At the PET-OMat-S (machine-learned potential) level, orthorhombic Co2Pt3CuAl6 (Pmm2) shows a formation energy per atom of -0.7 eV atom⁻¹.

At the DFT (r2SCAN) level, SnSi2 (C2/m) shows a formation energy per atom of 0.1 eV atom⁻¹.

At the DFT (PBEsol) level, VGaO3 (R-3) shows a formation energy per atom of -2.1 eV atom⁻¹.

At the PBEsol+D3 level, monoclinic InGaO3 (remark: doubtful: it includes the strain energy of another functional's geometry) shows a formation energy per atom of -1.8 eV atom⁻¹.